r²SCAN+rVV10 gives tetragonal RaSiAs2 (I-42d) a volume of 27.9 Å3/atom.
r2SCAN meta-GGA predicts that the 119Sn nuclear gamma resonance (NGR) spectrum of tetragonal SrIn6Sn2 (P4/mmm) has a Sn Mössbauer isomer shift with respect to CaSnO3 or SnO2 of 2.33 mm/s, a QS(Sn) of -0.92 mm/s, an EFG tensor eigenvalue V_zz for Sn of 11.1 ×10²¹ V/m² and a quadrupole asymmetry parameter for tin of 0.00.
r2SCAN meta-GGA predicts that monoclinic ordered SrGa0.5Al0.5 (P2_1/m) has an unscreened Drude ħω_p of 2.91 eV, a lowest of the three principal unscreened plasma energies of 2.30 eV, a lowest plasmon energy of 10.30 eV, a negative of the ratio of the real to the imaginary part of the permittivity at 633 nm of 0.04, a solar absorptance at zero transmittance of 52 % and a luminous transmittance of a 10 nm thick film of 39 %.
r2SCAN meta-GGA predicts that TlPr(SO4)2 (R-3) has a splitting of the top two valence bands of 0.04 eV.
r2SCAN meta-GGA gives Ag8Au2Zn3 (P-1) a mean Bader charge on silver atoms of -0.02 e, a mean Bader charge on gold atoms of -0.40 e and a mean Bader charge on zinc atoms of 0.32 e.
HSE06 hybrid DFT predicts that monoclinic MgMnV2O6 (Cm) has a largest sphere-integrated Mn moment magnitude of 4.00 Bohr magnetons and a largest sphere-integrated V moment magnitude of 0.76 Bohr magnetons.
r²SCAN+rVV10 gives orthorhombic Cs2LiAlAs2 (Ibam) an electron effective mass along the a axis of 0.49 m0, an electron effective mass along the c axis of 0.51 m0 and an effective mass of electrons along the crystallographic b axis of 3.0 m0.
r2SCAN meta-GGA gives orthorhombic Pt2Cu2Au (Cmmm) an avg. Bader vol. (Pt) of 17.2 Å^3, an avg. Bader vol. (Cu) of 10.5 Å^3 and an avg. Bader vol. (Au) of 17.4 Å^3.
r2SCAN meta-GGA predicts that tetragonal Hf2InSb3 (P-4m2) has a colour parameter L* of 72, a CIE a* of -1, a CIELAB b* of -5 and a chroma (C*_ab) of 5.
r2SCAN meta-GGA predicts that tetragonal SrMoCoP2 (I-4m2) has a magnetization M of 0.00 μB per atom.
r2SCAN meta-GGA predicts that YScAg4 (P4/mmm) has an Y 4d orbital occupancy per atom of 2.3, an Y 4d-band center vs. E_F (occupied states) of -2.19 eV, a Sc 3d orbital occupancy per atom of 1.9, a Sc 3d-band center vs. E_F (occupied states) of -1.93 eV, an Ag 4d orbital occupancy per atom of 9.8 and an Ag 4d-band center vs. E_F (occupied states) of -5.22 eV.
r2SCAN meta-GGA gives Cs2AlHF4 (P4/mmm) a splitting of the top two valence bands of 1.93 eV.
r²SCAN+U gives cubic Ba4Cu3TiO9 (Pm-3n) a largest spin magnetic moment in an atom-centered sphere of 0.57 Bohr magnetons, a mean spin splitting ⟨ΔE_s⟩ of the filled bands (topmost 1 eV) of 0.016 eV, an average spin splitting in the lowest 1 eV of unoccupied states of 0.023 eV and a stabilization energy of the best altermagnetic state over the best competing magnetic state of 19 meV per magnetic atom.
r2SCAN meta-GGA predicts that V2Fe2Co2GaAl (P-4m2) has a mean Bader charge on vanadium atoms of 0.97 e, a mean Bader charge on iron atoms of -0.86 e, a mean Bader charge on cobalt atoms of -0.98 e, a mean Bader charge on gallium atoms of -0.04 e and a mean Bader charge on aluminum atoms of 1.80 e.
r2SCAN meta-GGA gives cubic TiCoRuSi (F-43m) a real part ε_1 of the complex permittivity for 633 nm light of 16 and an absorptive part ε_2 of the complex permittivity for 633 nm light of 13.
r2SCAN meta-GGA gives rhombohedral Mg3Ir2In2 (R-3m) an enthalpy of formation of -0.37 eV atom⁻¹.
r²SCAN+U gives rhombohedral Cs4BaPu3O12 (R-3) a mean Bader charge on cesium atoms of 0.85 e, a mean Bader charge on barium atoms of 1.64 e, a mean Bader charge on plutonium atoms of 2.66 e and a mean Bader charge on oxygen atoms of -1.09 e.
r2SCAN meta-GGA gives orthorhombic Pa3Ni4Si4 (Immm) a mean Bader charge on protactinium atoms of 1.66 e, a mean Bader charge on nickel atoms of -0.81 e and a mean Bader charge on silicon atoms of -0.44 e.
r2SCAN meta-GGA predicts that NbVW6 (P4/mmm) has an imaginary part of the dielectric constant due to interband transitions at 3 eV of 20 and an imaginary part of the dielectric constant due to interband transitions at 5 eV of 22.
r²SCAN+rVV10 predicts that rhombohedral NaNpI6 (R-3) has an in-plane (ab) hole effective mass of 11 m0 and a hole eff. mass (c direction) of 6.9 m0.
r2SCAN meta-GGA predicts that monoclinic Ac(OH)2Cl (P2_1/m) has an electron DOS mass m_de of 0.40 m0, an effective DOS N_c (T = 300 K) of 6.3e+18 cm^-3, a spacing of the two lowest CBs of 0.37 eV, a m_h* of 1.7 m0, an effective hole mass for density of states calculations of 1.7 m0 and a N_v at 300 K of 5.7e+19 cm^-3.
r²SCAN+U gives monoclinic SrTiF5 (P2_1/c) a convex hull distance ΔE_hull of 6 meV/atom and a theoretical density of 3.99 g/cm³.
r²SCAN+rVV10 predicts that triclinic RbSnSe2S (P-1) has a B_0 of 21 GPa.
r²SCAN+rVV10 predicts that orthorhombic ZnScInTe3 (Pnma) has an effective mass of electrons along the crystallographic b axis of 0.50 m0, an electron effective mass along the c axis of 0.60 m0 and an electron effective mass along the a axis of 0.77 m0.
r2SCAN meta-GGA predicts that Zr4FeCoAs2 (Pm) has a minimum Co–As interatomic distance of 2.44 Å, a minimum Fe–As interatomic distance of 2.46 Å, a minimum Zr–Co interatomic distance of 2.64 Å and a minimum Zr–Fe interatomic distance of 2.67 Å.
r2SCAN meta-GGA predicts that rhombohedral Sr3Pt8Sn (R3m) has an imaginary part of the dielectric constant due to interband transitions at 3 eV of 13 and an imaginary part of the dielectric constant due to interband transitions at 5 eV of 6.6.
r2SCAN meta-GGA gives orthorhombic Ca8MgGa2 (Immm) a theoretical density of 2.26 g/cm³.
r²SCAN+rVV10 gives trigonal CoGa2Se4 (P-3m1) a Co-3d N(E_F) per eV per Co atom of 0.51, a Ga-4s N(E_F) per eV per Ga atom of 0.009, a Ga-4p N(E_F) per eV per Ga atom of 0.029 and a Se-4p N(E_F) per eV per Se atom of 0.13.
r2SCAN meta-GGA gives orthorhombic Ca4Ni3Zn (Pmm2) a calculated bandgap energy of 0.00 eV.
r2SCAN meta-GGA gives LaNi2ZnAl4 (Immm) (remark: metallic, and in good metals electrons carry most of the heat) a B/G of 1.67, a speed of sound (longitudinal) of 5.75 km s⁻¹, a transverse elastic wave velocity v_t of 3.32 km s⁻¹, a Debye velocity of 3.69 km s⁻¹, a Debye characteristic temperature of 428 K and a glass limit of κ_lat of 1.0 W/(m·K).
r²SCAN+rVV10 gives triclinic USnBr6 (P-1) a m_h* (7° from a) of 44 m0.
r2SCAN meta-GGA predicts that orthorhombic Sc4IrGa3 (Pmm2) has an avg. Bader vol. (Sc) of 12.0 Å^3, an avg. Bader vol. (Ir) of 28.9 Å^3 and an avg. Bader vol. (Ga) of 25.1 Å^3.